At the DFT (r2SCAN) level, Al substituting for Sc at the metastable form of the coincidence interface of Al3Sc(111) with N-terminated wurtzite AlN(000-1) (most stable site, one antisite atom per 1.16 nm², matched at 4:13 surface cells, rotated by 13.9°, AlN strained by 3.2% and 3.2%) (remark: an idealized interface, with no sites tried inside the AlN; the clean interface may be only metastable) shows a minimum Al-N separation at the Al antisite of 1.96 Å, a shortest Al-Al bond length at the antisite atom of 2.61 Å, a net Bader charge of the antisite Al of 0.15 e and a volume of the Voronoi cell centred on the Al antisite atom of 19.2 Å3.